When PdAuZn4 [C2/m] is calculated with r²SCAN, the density of states at the Fermi energy including spin-orbit interaction is 0.26 per eV per atom.